First-principles data

Task: estimate the HSE06 result for Nb4TiZr3O12N4 (Cm).
Answer: magnetization M 0.00 μ_B/atom

Q: What does r2SCAN give for Hf6CN3 (Pm)?
A: The magnetization M is 0.00 μ_B/atom.

Q: What does r2SCAN give for Ga4Zn3N6 (Pnnm)?
A: The magnetization M is 0.00 μ_B/atom.

Task: estimate the r2SCAN result for LuTh2Si6C2N9 (P4bm).
Answer: magnetization M 0.00 μ_B/atom

Task: estimate the r2SCAN result for ScTeS (C2/m).
Answer: magnetization M 0.00 μ_B/atom

Q: What does r2SCAN give for ordered HgSe0.5S0.5 (P3m1)?
A: The magnetization M is 0.00 μ_B/atom.

Q: What does r2SCAN give for wurtzite manganese mononitride (remark: the magnetic order is undecided)?
A: The magnetization M is 0.00 μ_B/atom.

Task: estimate the r2SCAN+rVV10 result for ordered TlSe0.5S0.5 (Fmmm).
Answer: magnetization M 0.00 μ_B/atom

Task: estimate the r2SCAN+rVV10 result for CsSb2I7 (Fmm2).
Answer: magnetization M 0.00 μ_B/atom

Task: estimate the r2SCAN+rVV10 result for BeIn2GeN4 (I-4).
Answer: magnetization M 0.00 μ_B/atom

Q: What does r2SCANh give for Sn4GePI (I-4)?
A: The magnetization M is 0.00 μ_B/atom.

Q: What does r2SCAN+rVV10 give for SnAl4GeSb4 (R3m)?
A: The magnetization M is 0.00 μ_B/atom.

Task: estimate the r2SCAN+rVV10 result for tungsten diselenide (P-6m2).
Answer: magnetization M 0.00 μ_B/atom

Q: What does r2SCAN give for Mg2YKS4 (P-3m1)?
A: The magnetization M is 0.00 μ_B/atom.

Q: What does r2SCAN+rVV10 give for ReB2S4 (P-1)?
A: The magnetization M is 0.00 μ_B/atom.

Q: What does r2SCAN give for Co2LuSi2 (P4/nmm)?
A: The magnetization M is 0.00 μ_B/atom.